{"compound": "NaPuSnBr6", "space_group": "#163", "method": "r2SCAN+rVV10", "magnetic moment [μB/atom]": 0.56}
{"compound": "Mn(PO4)F", "space_group": "#2", "method": "r2SCAN+U", "magnetic moment [μB/atom]": 0.43}
{"compound": "NaV2O4", "space_group": "#15", "method": "r2SCAN+U", "magnetic moment [μB/atom]": 0.43}
{"compound": "Sc2Te", "space_group": "#71", "method": "r2SCAN meta-GGA", "magnetic moment [μB/atom]": 0.00}
{"compound": "CsNiRuBr6", "space_group": "P312", "method": "r2SCAN+U+rVV10", "magnetic moment [μB/atom]": 0.00}
{"compound": "Ni4Pt4Ga", "space_group": "I4/mmm", "method": "r2SCAN meta-GGA", "magnetic moment [μB/atom]": 0.41}
{"compound": "Na3MnPu2S6", "space_group": "#12", "method": "r2SCAN meta-GGA", "magnetic moment [μB/atom]": 1.17}
{"compound": "K3NaNp3Se8", "space_group": "#166", "method": "r2SCAN+rVV10", "magnetic moment [μB/atom]": 0.20}
{"compound": "Cs2TlCuF6", "space_group": "Fm-3m", "method": "r2SCAN meta-GGA", "magnetic moment [μB/atom]": 0.00}
{"compound": "BaPuF5", "space_group": "P4/mmm", "method": "r2SCAN+U", "magnetic moment [μB/atom]": 0.00}
{"compound": "TiNiAl2", "space_group": "P4/mmm", "method": "r2SCAN meta-GGA", "magnetic moment [μB/atom]": 0.00}
{"compound": "Ti13Si3", "space_group": "#25", "method": "r2SCAN meta-GGA", "magnetic moment [μB/atom]": 0.01}
{"compound": "SrLaMgRuO6", "space_group": "#7", "method": "r2SCAN meta-GGA", "magnetic moment [μB/atom]": 0.00}
{"compound": "Mg6CrN5", "space_group": "#193", "method": "r2SCAN meta-GGA", "magnetic moment [μB/atom]": 0.00}
{"compound": "ordered CrAs0.75P0.25", "space_group": "#25", "method": "r2SCAN meta-GGA", "magnetic moment [μB/atom]": 0.00}
{"compound": "KAmMo2O8", "space_group": "#15", "method": "r2SCAN meta-GGA", "magnetic moment [μB/atom]": 0.00}